Lead replacing ruthenium in RuSn$_{2}$ (space group #140) (1 in every 8 substituted) was studied in LAK (remark: doubtful: it includes the strain energy of another functional's geometry), where its substitution energy equals 1.83 eV.
Silver replacing palladium (4-fold site) in Y$_{2}$Pd$_{3}$ZnSi$_{4}$ (space group #115) (1 in every 12 substituted) was studied in DFT (r2SCAN), where its substitution energy equals 1.48 eV.
Within optB88-vdW, gallium replacing silicon (10-fold site) in Y$_{5}$Si$_{3}$ (space group #69) (1 in every 12 substituted) (remark: doubtful: it includes the strain energy of another functional's geometry) is found to have a substitution energy of 0.21 eV.
Cobalt replacing titanium in TiCr$_{2}$ (space group #227) (1 in every 8 substituted) was studied in DFT (LDA) (remark: doubtful: it includes the strain energy of another functional's geometry), where its substitution energy equals 1.72 eV.
Within hybrid DFT (HSE06), F substituting for O in infinite-layer SrCuO2 (space group P4/mmm) (1 in 16) (remark: doubtful: it includes the strain energy of another functional's geometry) is found to have a substitution energy of -1.99 eV.
Copper replacing zinc (site 1 of 2) in HgZn$_{2}$S$_{3}$ (space group #160) (1 in every 8 substituted) was studied in hybrid DFT (HSE06) (remark: doubtful: it includes the strain energy of another functional's geometry), where its substitution energy equals 2.13 eV.
Within r2SCAN+SOC, Sn substituting for Al (next to 12 Al) in NiAl7 (space group Fm-3m) (1 in 28) is found to have a substitution energy of 1.46 eV.
Within hybrid DFT (HSE06), antimony replacing tellurium in KTlTe$_{2}$ (space group #140) (1 in every 16 substituted) is found to have a substitution energy of 1.53 eV.
Within hybrid DFT (HSE06), silicon replacing aluminum (13-fold site) in Rh$_{2}$CuAl$_{8}$ (space group #12) (1 in every 24 substituted) (remark: doubtful: it includes the strain energy of another functional's geometry) is found to have a substitution energy of 0.29 eV.
Within DFT (r2SCAN), Mo substituting for Co in Co2ZrSi2 (space group I4/mmm) (1 in 10) is found to have a substitution energy of 2.06 eV.
Selenium replacing phosphorus in La$_{2}$Pd$_{5}$P$_{2}$ (space group #123) (1 in every 8 substituted) was studied in SG4 (remark: doubtful: it includes the strain energy of another functional's geometry), where its substitution energy equals 1.05 eV.
Chlorine replacing tellurium (site 3 of 4) in Mo$_{3}$VS$_{4}$Te$_{4}$ (space group #6) (1 in every 8 substituted) was studied in BEEF-vdW (remark: doubtful: it includes the strain energy of another functional's geometry), where its substitution energy equals -0.17 eV.